Within r²SCAN, Cu2GaAlSe4 (I-4) is found to have a crystallographic density D_x of 5.17 g cm⁻³, a signed distance to the hull of all other phases (positive above) of 1 meV atom⁻¹ and a cohesive energy of the solid of 3.71 eV/atom.

Ru3Tc2C (P-6m2) was studied in r²SCAN, where its reflectivity at 58.4 nm (TDDFT) equals 33.0 %, its reflectivity at 30.4 nm (TDDFT) equals 0.65 %, its TDDFT absorption depth at 58.4 nm equals 4.1 nm and its TDDFT absorption depth at 30.4 nm equals 18.8 nm.

K2Li2BaBi2 (R-3m) was studied in HSE06+D3, where its computed band gap equals 1.0 eV.

Nb2S3I4 (C2) was studied in r2SCAN+D4, where its crystallographic density D_x equals 3.90 g cm⁻³ and its signed distance to the hull of all other phases (positive above) equals 156 meV atom⁻¹.

MnMgTeO6 (P-31c) was studied in HSE06, where its magnetization M equals 0.0 Bohr magnetons per atom.

Within GGA-PBEsol, Co4Ni4Pd (I4/mmm) is found to have a mean current spin polarization ⟨P⟩ (e-ph scattering only) of 94 %, a max. current spin polarization P_max over all directions (e–ph scattering only) of 95 %, a magnitude of the mean phonon-limited current spin polarization of 94 % and an intrinsic (phonon-limited) resistivity along the easy transport direction at 300 K of 2.29 micro-ohm cm.

MgAl2P2S (P63mc) was studied in HSE06, where its E_form equals -1.0 eV/atom.

Within strained cells' stresses (r2SCAN), BiInNi2Th2 (I-42d) (temperature: 900, bands: hse06, carriers: electrons, doping: 19) is found to have a longitudinal modulus used as AMSET input of 159 GPa.